formula & symmetry & method & remark & formation energy from the elements [eV/atom] \\
\hline
trigonal CGeSn$_2$ & P3m1 & r²SCAN+SOC & - & 0.64 \\
monoclinic Bi$_2$PdPtSr$_2$ & Pc & MACE-MPA-0 (machine-learned potential) & - & -0.73 \\
Mn2Fe3 & Fmmm & AM05 & doubtful: it includes the strain energy of another functional's geometry & 0.05 \\
Zn2F3I & Cm & r²SCAN+rVV10 & - & -1.96 \\